DFT results

| crystal | symmetry | theory | PBE orbital magnetic moment of the most magnetic atom [μ_B] |
|---|---|---|---|
| AgCs2MnTe4 | No. 119 | PBE with spin-orbit coupling in second variation | 0.048 |